Calculations on the water-solvated [MoO(C3H2O4)(OH)(H2O)2] complex (distorted octahedral, doublet, ligand bound by 2 carboxyl O; ligand, in any protonation state: malonate) with ωB97M-V/SMD//B3LYP-D4 with no outer waters yield an intrinsic atomic orbital charge on Mo of 1.81 e, an intrinsic atomic orbital charge on the malonate ligand of -1.21 e, an intrinsic atomic orbital charge on the hydroxide ligand of -0.43 e, an intrinsic atomic orbital charge on the oxo ligand of -0.50 e, a mean intrinsic atomic orbital charge per water ligand of 0.17 e and an intrinsic atomic orbital charge on the most positive H of 0.453 e.